{"formula": "CaAgSeI", "sg": "R-3m", "case": "keeping the CaAgTeI lattice", "xc": "HSE06+D3", "remark": "without LO-TO splitting", "highest zone-center phonon [cm⁻¹]": 217}
{"formula": "Ga2AlP3", "sg": "I-4m2", "case": "+1.5% biaxial strain in the (001) plane", "xc": "TM", "volume [Å³ per atom]": 20}
{"formula": "ordered SiZr0.5Ti0.5O4", "sg": "Cmm2", "xc": "r2SCAN", "volume [Å³ per atom]": 10}
{"formula": "Ba3W2O9", "sg": "R-3m", "xc": "HSE06", "calculated band gap [eV]": 4.1}